Simulation summary

amorphous Si₃N₄ surface carrying 4.3 × 10¹⁴ NH₂/cm² and 4.3 × 10¹⁴ NH/cm², band of the symmetric N-C stretch of CH3 bonded to N (mixed with the rock of CH3 bonded to N; the higher in wavenumber of 2 such; 2 modes per cell) at the reacting site after the step N-H* + Hf(NMe2)4 → N-Hf(NMe2)3* + HNMe2, 1.2 nm² cell by r²SCAN+rVV10 (remark: one small patch, and a learned potential made the glass; the product may have lower forms) => average bond length for the stretching mode 1.449 Å, longitudinal interatomic force constant (Cartesian IFC) of the bond 20.1 eV/Å², contribution of the assigned motion to the band 70 %
(101) surface of α-cristobalite SiO₂ with 4.9 Q³ silanols/nm², band of the Si-O stretch of OH bonded to Hf and Si (mixed with the torsion of OH bonded to Si; 2 modes per cell) at the reacting site before the step Hf-O-H* + AlMe3 → Hf-O-AlMe2* + CH4 (earlier: HfCl4 binds at O-H and loses Cl as HCl, then H2O replaces the grafted group's Cl with OH, releasing HCl (three times)), 1.6 nm² cell by DFT (PBEsol) => average bond length for the stretching mode 1.679 Å
monoclinic HfO₂(001) surface after amination, with 3.8 bridging NH₂ per nm² and 3.8 bridging OH per nm², band of the N-H stretch of NH bonded to two Hf and Mo (one mode per cell) at the reacting site after the step N-H* + MoO2Cl2 → N-MoO2Cl* + HCl, 1.1 nm² cell by DFT (PBEsol) (remark: the product may have lower forms) => average bond length for the stretching mode 1.027 Å
clean Mo(110), band of the antisymmetric W-F stretch of F bonded to Mo and W (2 modes per cell) at the reacting site after the step WF5* → WF4* + F* (earlier: WF6 dissociates at its bond to F), 1.1 nm² cell by r²SCAN+rVV10 (remark: other bonds also changed, which the equation doesn't show; the product may have lower forms) => average bond length for the stretching mode 1.968 Å, longitudinal interatomic force constant (Cartesian IFC) of the bond 13.9 eV/Å²
(0001)-oriented α-Al₂O₃ with a hydroxylated surface (15.3 bridging OH sites/nm²), band of the Al-O stretch of OH bonded to two Al (4 modes per cell) at the reacting site after the step O-H* + MoOCl4 → O-MoOCl3* + HCl, 1.4 nm² cell by rev-vdW-DF2 (remark: the product may have lower forms) => average bond length for the stretching mode 1.809 Å
Ru(0001), with a quarter layer of O in hcp hollows (2×2), band of the C-C stretch of CH bonded to two C and Ru (the 3rd highest in wavenumber of 4 such; one mode per cell) at the reacting site after the step RuCp2 → Ru(C5H5)* + C5H5*, 1.0 nm² cell by DFT (PBEsol) (remark: the product may have lower forms) => average bond length for the stretching mode 1.432 Å
bare Si(001)-2×1, band of the Ge-Si stretch of SiH bonded to two Cl and Ge (one mode per cell) at the reacting site after the step SiH2Cl2(g) → SiHCl2* + H* (at neighbouring atoms of two dimers in one row (bare Ge and bare Ge)), 2.4 nm² cell by rev-vdW-DF2 (remark: the product may have lower forms) => average bond length for the stretching mode 2.375 Å
OH-terminated amorphous InGaZnO₄ (6.9 OH nm⁻²), band of the antisymmetric C-H stretch of CH2 bonded to C and O (3 modes per cell) at the reacting site after the step O-H* + Si(OEt)4 → O-Si(OEt)3* + EtOH, 1.2 nm² cell by rev-vdW-DF2 (remark: one small patch, and a learned potential made the glass; the product may have lower forms) => average bond length for the stretching mode 1.104 Å